Compound & Symmetry & Case & Functional & Remark & Result \\
\hline
Ta2Ru3Al & P4/mmm & (110) surface, 8.8 Å film & r2SCAN+rVV10 & doubtful & density of states within about 0.2 eV of the Fermi level 0.449 states/eV per atom \\
monoclinic Ca$_{2}$MnTaO$_{6}$ & P2$_{1}$/m, monoclinic & - & PBEsol & - & energy of formation -2.80 eV per atom \\
trigonal AlSiCN & P3m1, trigonal & vanadium at the Si position, sublattice concentration 1/18 & r²SCAN & doubtful: the run may have ended in a false, metastable or unconverged electronic or spin state & calculated widest gap near the Fermi level 1.844 eV; calculated gap between filled and empty levels 0.000 eV \\
rhombohedral TaNb$_{5}$Co$_{7}$ & R3m, rhombohedral & Sn at the Nb position (Sn$_\text{Nb}$) (site 5 of 5), x_Sn = 20% & rVV10 & - & density of states within about 0.4 eV of the Fermi level 1.419 states/eV per atom; spin polarisation near the Fermi level -14.39 %; net spin moment of the cell 2.872 μB; largest spin moment on one atom 0.785 μB \\
tetragonal Ir$_{2}$PtNiAl$_{4}$ & P4mm, tetragonal & - & GAM & - & density of states within about 0.4 eV of the Fermi level 0.312 states/eV per atom \\
(11-20) trigonal BaCo$_{2}$F$_{6}$ surface & P-31m, trigonal & d$_{slab}$ = 10.6 Å & PBEsol & - & electron affinity 4.71 eV \\
Ba2Pt3Zn6 & P-62m & - & r2SCAN+SOC & doubtful: it includes the strain energy of another functional's geometry & energy of formation -0.48 eV per atom \\
Hf4Ta4Te3Se & I4mm & - & r2SCAN-L & doubtful: it includes the strain energy of another functional's geometry & energy of mixing from HfTaSe and HfTaTe in the P4/nmm structure 0.731 meV/atom \\
(010) orthorhombic TiMo surface & Pmmn, orthorhombic & d$_{slab}$ = 11.0 Å & PBEsol & - & work function 3.62 eV \\
Sn2Si3C2Ge3 & I-4m2 & - & PBEsol & - & lowest optical phonon at the zone centre (negative if imaginary) 52.15 cm⁻¹ \\
MgMnZn6 & Amm2 & (010) surface, 4.1 Å film & r²SCAN & - & net moment 0.51 μB per atom \\
LaRhGe & P63/mmc & (11-20) surface, 4.2 Å film & HSEsol & - & calculated band gap 0.00 eV \\